LaCu2As2O4Se2 (space group C2/m, monoclinic) was studied in DFT-r2SCAN, where its λ at the reflectance dip equals 520 nm and its dip reflectance equals 23 %.
Zr6Zn5Ga (space group Immm) was studied in DFT-r2SCAN, where its λ at the reflectance dip equals 420 nm and its dip reflectance equals 50 %.
Mg6Ni2In (space group Immm, orthorhombic) was studied in DFT-r2SCAN, where its λ at the reflectance dip equals 620 nm and its dip reflectance equals 66 %.
BaCo2Ga9 (space group P6/mmm, hexagonal) was studied in DFT-r2SCAN, where its λ at the reflectance dip equals 420 nm and its dip reflectance equals 56 %.
C18H8N4Se2Te2 (space group P-1, triclinic) was studied in r²SCAN+rVV10, where its λ at the reflectance dip equals 490 nm and its dip reflectance equals 7 %.
CaNiPdAs2 (space group I-4m2, tetragonal) was studied in DFT-r2SCAN, where its λ at the reflectance dip equals 550 nm and its dip reflectance equals 43 %.
Within r²SCAN+rVV10, Sn4SbAsTe2 (space group P2/m, monoclinic) is found to have a λ at the reflectance dip of 560 nm and a dip reflectance of 70 %.
Within DFT-r2SCAN, Ca3PtGa3Sn2 (space group P-62m, hexagonal) is found to have a λ at the reflectance dip of 410 nm and a dip reflectance of 47 %.
NiPd2Sn4 (space group R-3m, rhombohedral) was studied in DFT-r2SCAN, where its λ at the reflectance dip equals 720 nm and its dip reflectance equals 59 %.
Within DFT-r2SCAN, CaMg4Pd (space group Pmma, orthorhombic) is found to have a λ at the reflectance dip of 620 nm and a dip reflectance of 71 %.
La4Ga2Si5 (space group P2/m) was studied in DFT-r2SCAN, where its λ at the reflectance dip equals 390 nm and its dip reflectance equals 46 %.
Ti4InC2Se (space group P-6m2, hexagonal) was studied in DFT-r2SCAN, where its λ at the reflectance dip equals 410 nm and its dip reflectance equals 39 %.
Within DFT-r2SCAN, Mg3NiPd2Ga3 (space group P-62m, hexagonal) is found to have a λ at the reflectance dip of 420 nm and a dip reflectance of 52 %.
HfCoNiAl (space group F-43m, cubic) was studied in DFT-r2SCAN, where its λ at the reflectance dip equals 420 nm and its dip reflectance equals 33 %.
Within DFT-r2SCAN, V3WMo (space group C2/m, monoclinic) is found to have a λ at the reflectance dip of 410 nm and a dip reflectance of 54 %.
LaMg4Ir2 (space group P42/mnm, tetragonal) was studied in DFT-r2SCAN, where its λ at the reflectance dip equals 420 nm and its dip reflectance equals 54 %.
Within DFT-r2SCAN, ScPt7P2 (space group I4/mmm, tetragonal) is found to have a λ at the reflectance dip of 490 nm and a dip reflectance of 50 %.
Within DFT-r2SCAN, HfTiCuZn (space group F-43m) is found to have a λ at the reflectance dip of 500 nm and a dip reflectance of 40 %.
Within r²SCAN+rVV10, K3Ag2Br7 (space group I4/mmm, tetragonal) is found to have a λ at the reflectance dip of 430 nm and a dip reflectance of 1 %.
Hf3ZrIr12 (space group P4/mmm, tetragonal) was studied in DFT-r2SCAN, where its λ at the reflectance dip equals 460 nm and its dip reflectance equals 45 %.
Within DFT-r2SCAN, SnNb3O6 (space group P63/mcm, hexagonal) is found to have a λ at the reflectance dip of 410 nm and a dip reflectance of 28 %.
Sr2Zn3In (space group Cm, monoclinic) was studied in DFT-r2SCAN, where its λ at the reflectance dip equals 420 nm and its dip reflectance equals 46 %.
Within DFT-r2SCAN, SrRhZnSn2 (space group P4/nmm, tetragonal) is found to have a λ at the reflectance dip of 740 nm and a dip reflectance of 54 %.
Within DFT-r2SCAN, Cu3ZnGa (space group Cmcm, orthorhombic) is found to have a λ at the reflectance dip of 430 nm and a dip reflectance of 52 %.
Ti2Ni2CuAl5 (space group P4/mbm) was studied in DFT-r2SCAN, where its λ at the reflectance dip equals 430 nm and its dip reflectance equals 44 %.
Within DFT-r2SCAN, Zr6Zn23Si (space group Fm-3m, cubic) is found to have a λ at the reflectance dip of 400 nm and a dip reflectance of 51 %.
CaPtIn (space group P-62m, hexagonal) was studied in DFT-r2SCAN, where its λ at the reflectance dip equals 430 nm and its dip reflectance equals 40 %.
ScMgIn2 (space group P4/mmm) was studied in DFT-r2SCAN, where its λ at the reflectance dip equals 400 nm and its dip reflectance equals 49 %.
V4CrRu (space group Cmmm, orthorhombic) was studied in DFT-r2SCAN, where its λ at the reflectance dip equals 440 nm and its dip reflectance equals 58 %.
La3CoIn (space group P63/mmc) was studied in DFT-r2SCAN, where its λ at the reflectance dip equals 520 nm and its dip reflectance equals 52 %.
Sc4Sb2N (space group I4/mmm) was studied in DFT-r2SCAN, where its λ at the reflectance dip equals 580 nm and its dip reflectance equals 28 %.
Within DFT-r2SCAN, La2Pd3CuSn4 (space group P-4m2, tetragonal) is found to have a λ at the reflectance dip of 440 nm and a dip reflectance of 36 %.